monoclinic Pt$_4$LaSr (space group C2/m, monoclinic) by SG4 => electronic density of states near the Fermi level (within about 0.4 eV) 0.651 states/eV per atom
rhombohedral Pt$_2$PdSb$_2$ (space group R-3m, rhombohedral) by MS1 => electronic density of states near the Fermi level (within about 0.2 eV) 0.349 states/eV per atom
tetragonal InScN$_2$ (space group I4$_1$/amd, tetragonal) by PBEsol (remark: without LO-TO splitting) => highest-frequency Γ mode without LO–TO splitting 506 cm^-1
CuHg2GaSe4 (space group I-4) by AM05 (remark: without LO-TO splitting) => highest-frequency Γ mode without LO–TO splitting 239 cm^-1
Ti3Mo2 (space group R-3m), -1% biaxial strain in the (0001) plane by optB88-vdW => electronic density of states near the Fermi level (within about 0.2 eV) 1.344 states/eV per atom, total energy per atom referenced to zero strain 2.958 meV/atom, average in-plane stress (σ$_{xx}$ + σ$_{yy}$)/2 (tensile > 0) -2.791 GPa
monoclinic V$_2$TiC$_2$ (space group C2/m, monoclinic) by HSE12s => volume per atom 10.7 A^3/atom
tetragonal Ga$_2$BAs$_3$ (space group I-4m2, tetragonal), (001) biaxial strain, ε$_∥$ = +3%, ε$_⊥$ = 0 by r²SCAN => mean NN distance 2.348 Å, shortest B nearest-neighbour distance 2.253 Å, longest B bond length in the first coordination shell 2.253 Å
HfTiSnS6 (space group R3) by r2SCAN+D3(BJ) => lowest optical-branch frequency at the BZ center (negative for an imaginary mode) 40.03 cm^-1
monoclinic SrAs$_3$ (space group C2/m, monoclinic) by PBEsol (remark: without LO-TO splitting) => highest-frequency Γ mode without LO–TO splitting 245 cm^-1
tetragonal ZnAu$_2$Ni (space group I-4m2, tetragonal) by r²SCAN => volume per atom 14.7 A^3/atom
tetragonal Cu$_3$IrTi$_4$ (space group P4mm, tetragonal) by MACE-MPA-0 (machine-learned potential) => lowest optical-branch frequency at the BZ center (negative for an imaginary mode) 37.66 cm^-1
CuAuZnPbSe4 (space group I-4) by PET-MAD-S 1.6 (machine-learned potential) => volume per atom 25.5 A^3/atom
Cu2O (space group Pn-3m), +1.5% uniaxial strain along [111] by HSE12s => computed band-gap energy 2.27 eV; vs expt.: unstrained Cu2O (cuprite, Pn-3m): band gap 2.0 eV
tetragonal Al$_3$PAs$_2$ (space group I-4m2, tetragonal), at 1 GPa by vdW-DF3-opt1 => volume per atom 21.8 A^3/atom
trigonal W$_2$GaAlY$_2$O$_{12}$ (space group P-3, trigonal) by PBEsol (remark: doubtful) => orientationally averaged effective hole mass (harmonic average) 2.271 m_0
monoclinic Ge$_2$STe$_3$ (space group Cm, monoclinic) by HSE06+D3(BJ) => E$_{form}$ -0.05 eV/atom
monoclinic WNiO$_4$ (space group P2/c, monoclinic), -2% (001) biaxial strain by SevenNet-0 (machine-learned potential) (remark: not the ground state) => lowest optical-branch frequency at the BZ center (negative for an imaginary mode) 94.06 cm^-1
hexagonal SnCrO$_2$ (space group P6$_3$/mmc, hexagonal), +0.75% (11-20) biaxial strain by LDA => maximum spin magnetic moment on a single atom 3.042 Bohr magnetons
orthorhombic CdAg$_2$GeS$_2$Se$_2$ (space group Fmm2, orthorhombic) by PET-OMAD-S (machine-learned potential) (remark: without LO-TO splitting) => highest-frequency Γ mode without LO–TO splitting 337 cm^-1
monoclinic MoK$_2$O$_2$S$_2$ (space group C2/c, monoclinic) by r²SCAN => lowest optical-branch frequency at the BZ center (negative for an imaginary mode) 42.49 cm^-1
tetragonal Fe$_2$SrSiP (space group I4mm, tetragonal) by HSE06 => lowest optical-branch frequency at the BZ center (negative for an imaginary mode) 141.7 cm^-1
tetragonal AgRb$_5$O$_2$Te (space group P4/mmm, tetragonal) by MACE-MPA-0 (machine-learned potential) => isotropic shear modulus μ (Hill approximation) 8.79 GPa, VRH Young's modulus 22.98 GPa, elastic stiffness coefficient c$_{11}$ 34.38 GPa, elastic stiffness coefficient c$_{12}$ 8.56 GPa, elastic stiffness coefficient c$_{13}$ 12.73 GPa, elastic stiffness coefficient c$_{33}$ 44.24 GPa
tetragonal NiZr$_2$Hf (space group P4/mmm, tetragonal), fixed HfZr$_2$Pd cell by r²SCAN => electronic density of states near the Fermi level (within about 0.2 eV) 1.053 states/eV per atom, average Fermi velocity 2.771 10⁵ m/s
triclinic Ag$_3$InAu$_4$Sr$_4$ (space group P1, triclinic) by PBEsol => compression modulus 59 GPa
orthorhombic Al$_6$As$_5$Sb (space group C222, orthorhombic) by LDA (remark: doubtful: it includes the strain energy of another functional's geometry) => E$_{form}$ -0.40 eV/atom
trigonal SnSi$_3$Ge$_4$ (space group P3m1, trigonal), at 1 GPa by r²SCAN => a-axis lattice constant 3.995 Å, c-axis length 13.19 Å, density 4.494 g/cm³, mean NN distance 2.430 Å, shortest Si nearest-neighbour distance 2.400 Å, longest Si bond length in the first coordination shell 2.592 Å
cubic TlPt$_3$ (space group Pm-3m, cubic) by RPA@r2SCAN => E$_{form}$ -0.10 eV/atom
L12 Pd$_3$Au by r²SCAN (remark: doubtful; without LO-TO splitting) => highest-frequency Γ mode without LO–TO splitting 201 cm^-1
hexagonal Co$_5$Cu (space group P-62m, hexagonal) by mBEEF => electronic density of states near the Fermi level (within about 0.2 eV) 0.615 states/eV per atom, electron spin polarization in an energy window around E$_F$ -57.77 %, maximum spin magnetic moment on a single atom 1.818 Bohr magnetons
AgInGa4TeS3Se4 (space group Cm) by mTASK => conduction-band effective mass 0.28 m_0
monoclinic CdPbSSe (space group C2/m, monoclinic) by PBEsol (remark: doubtful) => total (electronic + ionic) dielectric constant 69.7
rhombohedral ZrCu$_2$Cl$_6$ (space group R3, rhombohedral) by mTASK => computed lowest direct band-gap energy E$_{dir}$ 2.179 eV